Calculated properties

| Compound | Space group | Functional | Spectral width of the indefinite-permittivity range [eV] | Mean ε2 over 800–2500 nm (interband only, no Drude term) |
|---|---|---|---|---|
| tetragonal AlIn₃Mg₄Ba₂ | P4̄m2, #115 | r2SCAN meta-GGA | 0.00 | 24 |
| tetragonal Al₄InAg₃Sr₂ | P4̄m2, #115 | r2SCAN meta-GGA | 0.00 | 31 |
| Sc4SeS2 | R-3m | r2SCAN meta-GGA | 0.00 | 42 |
| HfZrAu6 | C2/m | r2SCAN meta-GGA | 0.00 | 33 |
| orthorhombic Ni₃Ca₂Si₂ | Pmma, #51 | r2SCAN meta-GGA | 0.00 | 33 |
| LaCu7Zn5 | Imm2 | r2SCAN meta-GGA | 0.00 | 57 |
| LaIr2Zn2 | P4/mmm | r2SCAN meta-GGA | 0.00 | 32 |
| orthorhombic Ga₅Ir₂Sr | Immm, #71 | r2SCAN meta-GGA | 0.00 | 34 |
| monoclinic AlInAg₂ | C2/m, #12 | r2SCAN meta-GGA | 0.00 | 42 |
| Cs3Ag2CaCl9 | P-3m1 | r2SCAN+rVV10 | 0.09 | 7.4 |
| CaLaPd4Ge2 | P-6m2 | r2SCAN meta-GGA | 0.00 | 18 |
| triclinic Al₃Ag₅ | P1̄, #2 | r2SCAN meta-GGA | 0.00 | 36 |
| rhombohedral AlZn₂Mg₄ | R3̄m, #166 | r2SCAN meta-GGA | 0.00 | 51 |
| Ca2IrN2 | I4/mmm | r2SCAN meta-GGA | 0.27 | 9.3 |
| orthorhombic AuPd₂Mg₈ | Immm, #71 | r2SCAN meta-GGA | 0.00 | 50 |
| tetragonal Pt₃Co₄ | I4/mmm, #139 | r2SCAN meta-GGA | 0.00 | 49 |
| α-zirconium | P6₃/mmc, #194 | r2SCAN meta-GGA | 0.00 | 45 |
| hexagonal Ta₅Si₃N | P6₃/mcm, #193 | r2SCAN meta-GGA | 0.00 | 47 |
| BaPd2Ga | P63/mmc | r2SCAN meta-GGA | 0.00 | 22 |
| tetragonal Al₄GaPd₃La₂ | P4̄m2, #115 | r2SCAN meta-GGA | 0.00 | 39 |
| orthorhombic GaNi₄B | Immm, #71 | r2SCAN meta-GGA | 0.00 | 50 |
| Rh8Pt3 | C2/m | r2SCAN meta-GGA | 0.00 | 62 |
| La2Pd4CuGe3 | P-4m2 | r2SCAN meta-GGA | 0.00 | 31 |
| Ba2Mg6Al | C2/m | r2SCAN meta-GGA | 0.00 | 43 |